Simulation summary

Calculations on Sr3Sc2HfO9 (space group P-3m1, No. 164) with LAK yield a density of states within about 0.4 eV of the Fermi level of 0.708 states/eV per atom.

With rev-vdW-DF2, we obtain for SnS2O8 (space group C2/m) (at 2 GPa) (remark: doubtful) a hole mass (harmonic mean over directions) of 5.488 m_e.